Formula; Symmetry; System; Functional; Remark; Stable dopant charge state q (the only one) [e]
tetragonal ordered Mg0.5Zn0.5Se; P-4m2, #115; Be-for-Mg substitution, an ordered alloy; HSE; -; 0.00
cubic aluminium antimonide (AlSb); F-43m, #216; Pd at an interstitial site; r²SCAN+rVV10 with HSE06 band edges; "a lower state may be missing; a further charge may be stable"; 0.00
monoclinic BiSbTe3; P2/m, #10; Mo-for-Bi substitution, an ordered alloy; HSE; this method missed its lab check; 0.00
tetragonal ordered Ga0.5Al0.5Sb; P-4m2, #115; Y-for-Ga substitution, an ordered alloy; HSE; -; 0.00